Computed values

## AlN (space group P63mc, #186), prismatic SF lying in the (11-20) plane, displacement vector 1/2[1-101]
r2SCAN meta-GGA results
expansion normal to the fault plane: 0.19 angstrom

## GaN (space group P63mc, #186), intrinsic I2 fault on the (0001) plane
r2SCAN meta-GGA results
expansion normal to the fault plane: 0.009 angstrom
fault-induced potential step ΔV (electron potential energy), crossing towards the cation face: -0.191 eV

## SiC (space group F-43m), intrinsic stacking fault on (111), under 3% tensile strain along the plane's normal, counting the work against that constant stress
r2SCAN meta-GGA results
expansion normal to the fault plane: 0.017 angstrom
fault-induced potential step ΔV (electron potential energy), crossing towards the cation face: 0.186 eV

## AlSb (space group F-43m), intrinsic stacking fault on (111), under 3% compressive strain along the plane's normal, counting the work against that constant stress
r2SCAN meta-GGA results
expansion normal to the fault plane: 0.046 angstrom
fault-induced potential step ΔV (electron potential energy), crossing towards the cation face: 0.008 eV

## GaP (space group F-43m), coherent twin boundary on (111), a rotation twin, with 10×10²⁰ free electrons per cm³
r2SCAN meta-GGA results
expansion normal to the fault plane: 0.001 angstrom

## Si (space group Fd-3m), coherent twin boundary on (111), with 10×10²⁰ free holes per cm³
r2SCAN meta-GGA results
expansion normal to the fault plane: 0.023 angstrom

## InP (space group F-43m, #216), hexagonal stacking band of 4 layers on (111), for the pair of bounding faces
r2SCAN meta-GGA results
expansion normal to the fault plane: 0.036 angstrom
fault-induced potential step ΔV (electron potential energy), crossing towards the cation face: 0.061 eV

## Ru (space group P63/mmc, #194), (0001) lamella of four cubic-stacked layers, for the pair of bounding faces
r2SCAN meta-GGA results
remark: rough
expansion normal to the fault plane: 0.17 angstrom